Simulation summary

lanthanum interstitial in amorphous ZrSiO₄, charge +3, Fermi level at mid-gap, mean over cells' lowest sites by DD-PBE0 on r2SCAN geometries (remark: not checked against measurements; a learned potential made the glass) → solution energy relative to a free La atom -10.32 eV
NbC (niobium(IV) carbide) in Fm3̄m, Zr atom occupying a Nb lattice site by PBEsol on r2SCAN geometries (remark: not checked against measurements; the ideal crystal is unstable in this method) → Zr impurity formation energy, referenced to bulk Zr and bulk Nb -0.66 eV
TaN in P-62m, interstitial Ag by PBEsol on r2SCAN geometries (remark: not checked against measurements; may not be converged with the cell's size; it pushes an atom of N off its site) → heat of solution of Ag from bulk silver 9.87 eV
Ti2N in P42/mnm, B trapped at a vacancy of N, B next to 6 Ti, including the vacancy's formation, B taken from α-rhombohedral B, removed N referred to the pure element by PBEsol on rescaled r2SCAN geometries (remark: not checked against measurements) → energy of solution ΔE_sol (ZPE not included) 3.41 eV
interstitial Mo in amorphous BN with sp²-hybridized bonding, charge +3, Fermi level at mid-gap, mean over cells' lowest sites by DD-PBE0 on r2SCAN geometries (remark: not checked against measurements; the glass is a bond-switching model; the guest binds to a flaw of the glass in some cells; the glass settled further in some cells) → solution energy relative to a free Mo atom -0.36 eV
Zr (zirconium) in P6₃/mmc, Mn at an interstitial site by r²SCAN (remark: not checked against measurements) → heat of solution of Mn from bulk manganese 1.77 eV
vitreous GeS₂, one H2O molecule, at one cell's lowest site, centred 2.49 Å from the nearest atom of the undisturbed glass, closest contact O to Ge 1.94 Å by r2SCAN on r2SCAN+rVV10 geometries (remark: not checked against measurements; a learned potential made the glass) → ΔE_sol (free gas → dissolved state, negative if exothermic) -1.26 eV
NbN (niobium mononitride) in P6̄m2, Zn atom occupying a N lattice site, rich limits set by the pure elements or spontaneous vacancies, ignoring other compounds by optB86b-vdW on r2SCAN geometries (remark: not checked against measurements) → Zn impurity formation energy in the Nb-rich limit, referenced to bulk Zn 5.83 eV, Zn impurity formation energy in the N-rich limit, referenced to bulk Zn 8.50 eV
interstitial Mo in densified vitreous SiO₂, charge +1, Fermi level at mid-gap, mean over cells' lowest sites by r²SCAN (remark: not checked against measurements; the glass is a bond-switching model) → insertion energy relative to bulk Mo 4.14 eV, solution energy relative to a free Mo atom -1.48 eV
PtAl₂ (platinum dialuminide) in Fm3̄m, Zr atom occupying an Al lattice site, rich limits set by the pure elements or spontaneous vacancies, ignoring other compounds by RPBE on r2SCAN geometries (remark: not checked against measurements) → Zr impurity formation energy in the Pt-rich limit, referenced to bulk Zr -0.87 eV, Zr impurity formation energy in the Al-rich limit, referenced to bulk Zr 0.45 eV
an extra Ir atom in amorphous Y2O3, charge -1, Fermi level at mid-gap, mean over cells' lowest sites by r²SCAN (remark: not checked against measurements; a learned potential made the glass) → insertion energy relative to bulk Ir 3.05 eV, solution energy relative to a free Ir atom -4.06 eV
titanium interstitial in amorphous SiO₂, charge 0, mean over cells' lowest sites by r2SCAN+rVV10 on r2SCAN geometries (remark: not checked against measurements; a learned potential made the glass) → insertion energy relative to bulk Ti 1.34 eV, solution energy relative to a free Ti atom -3.53 eV
RhSi in Pnma, interstitial Zn by optB86b-vdW on r2SCAN geometries (remark: not checked against measurements) → heat of solution of Zn from bulk zinc 2.48 eV
Ta₂N (ditantalum nitride) in P3̄1m, Zn atom occupying a Ta lattice site by optB86b-vdW on r2SCAN geometries (remark: not checked against measurements) → Zn impurity formation energy, referenced to bulk Zn and bulk Ta 2.32 eV
vitreous Y₂Si₂O₇, one triplet O2 molecule, at one cell's lowest site, centred 2.4 Å from the nearest atom of the undisturbed glass, closest contact O to Y 2.65 Å by r2SCAN on r2SCAN+rVV10 geometries (remark: not checked against measurements; a learned potential made the glass; the search can miss sites where the gas takes an electron or reacts) → ΔE_sol (free gas → dissolved state, negative if exothermic) 0.28 eV
V₂AlC (vanadium aluminum carbide) in P6₃/mmc, Mn atom occupying a C lattice site by r²SCAN (remark: not checked against measurements) → heat of solution of manganese (references: bulk Mn, diamond-phase carbon) 5.45 eV
lithium interstitial in amorphous Ru₄₆W₂₈N₂₆, relaxed from the largest voids, mean over sites by PBEsol on r2SCAN geometries (remark: not checked against measurements; a learned potential made the glass; the glass settled further at some sites) → insertion energy relative to bulk Li -0.93 eV
V₂N (divanadium nitride) in P3̄1m, F trapped at a vacancy of N, the lowest of the inequivalent N sites, F next to 6 V, including the vacancy's formation, F taken from HF with release of H2, removed N referred to the pure element by r2SCAN+rVV10 on rescaled r2SCAN geometries (remark: not checked against measurements) → energy of solution ΔE_sol (ZPE not included) 4.81 eV, solution energy E_sol with r²SCAN ZPE 4.76 eV
Ni (nickel) in Fm3̄m, S trapped at a vacancy, ferromagnetic, S next to 12 Ni, including the vacancy's formation, S taken from S2 gas by PBEsol on rescaled RPBE geometries (remark: not checked against measurements) → energy of solution ΔE_sol (ZPE not included) -0.69 eV, ZPE-corrected solution energy (ZPE from RPBE) -0.69 eV
cobalt interstitial in amorphous TiSi₂O₆, charge -1, Fermi level at mid-gap, mean over cells' lowest sites by HSE06 on r2SCAN geometries (remark: not checked against measurements; a learned potential made the glass; charge or spin leaves the guest in some cells; an electronic state is unsure; this method may prefer other sites) → solution energy relative to a free Co atom 0.34 eV
VN in P-6m2, interstitial Be by PBEsol on r2SCAN geometries (remark: not checked against measurements; a structure wasn't relaxed in its final electronic state) → heat of solution of Be from bulk beryllium 1.96 eV
TiSi2 in Fddd, Cd on Si's site by RPBE on r2SCAN geometries (remark: not checked against measurements) → Cd impurity formation energy, referenced to bulk Cd and bulk Si 2.28 eV
Ga dissolved interstitially in a-SiCN:H with 21% H, charge +2, Fermi level at mid-gap, mean over cells' lowest sites by PBEsol on r2SCAN geometries (remark: not checked against measurements; the glass is a bond-switching model; the guest binds to a flaw of the glass in some cells; the glass settled further in some cells) → insertion energy relative to bulk Ga 1.87 eV, solution energy relative to a free Ga atom -1.19 eV
Ti dissolved interstitially in a-SiCN:H with 39% H, charge +3, Fermi level at mid-gap, mean over cells' lowest sites by PBEsol on r2SCAN geometries (remark: not checked against measurements; the glass is a bond-switching model; the glass settled further in some cells) → insertion energy relative to bulk Ti 4.40 eV, solution energy relative to a free Ti atom -1.42 eV